La3Si2O7Cl3 (space group P21) | r²SCAN | shear modulus 44.5 GPa | Young's modulus 114 GPa | Poisson ratio 0.28 | density 4.67 g/cm³ | hydrostatic bulk modulus 85.0 GPa | universal anisotropy index 0.06
SrLaMgTaO6 (space group Pc) | r²SCAN | mean electron mass 2.40 m_e
Sr2CuCrO3S (space group P4/nmm) | r²SCAN | largest spin moment within a sphere 2.23 μB
V4AlC2P (space group P-6m2) | r²SCAN | permittivity at 633 nm (ε1) 3.2 | permittivity at 633 nm (ε2) 20
Rh3Pt3Sn2 (space group Pmmm) | r²SCAN | mean Bader basin volume (Rh) 15.2 Å³ | mean Bader basin volume (Pt) 17.5 Å³ | mean Bader basin volume (Sn) 13.7 Å³
Au2NbGa (space group P4/mmm) | r²SCAN | absorption of a small sphere in water (400 to 700 nm) 15 μm²/μm³ | absorption of a small sphere in water (700 to 1350 nm) 4.9 μm²/μm³
MgTi3V5O16 (space group P1) | HSE06 | calculated band gap 1.04 eV
SrSnIrO6 (space group P-31c) | r²SCAN | field gradient Vzz (O) 7.14 ×10²¹ V/m² | field gradient's asymmetry (O) 0.43 | quadrupole coupling size (O) 4.42 MHz | highest NQR line (O) 1.28 MHz
Mg15Zr (space group P-6m2) | r²SCAN | reflectance (450 nm) 80 % | reflectance (550 nm) 77 % | reflectance (633 nm) 80 % | reflectance (650 nm) 80 %
ZrTi3Zn (space group Cmcm) | r²SCAN | quadrupole coupling size (Zn) 4.16 MHz | highest NQR line (Zn) 1.23 MHz
LaTaRu2 (space group P4/mmm) | r²SCAN | unscreened plasma energy of free electrons 5.11 eV | least unscreened plasma energy over polarisations 4.81 eV | lowest plasmon 12.19 eV | plasmonic quality −ε1/ε2 at 633 nm 0.03 | sunlight absorbed by an opaque piece 40 % | daylight through a 10 nm film 22 %
Sr2Ni4InSn3 (space group P-4m2) | r²SCAN | field gradient Vzz (Sr) 1.16 ×10²¹ V/m² | field gradient's asymmetry (Sr) 0.23 | quadrupole coupling size (Sr) 8.59 MHz | highest NQR line (Sr) 1.43 MHz | field gradient Vzz (In) -2.90 ×10²¹ V/m² | field gradient's asymmetry (In) 0.00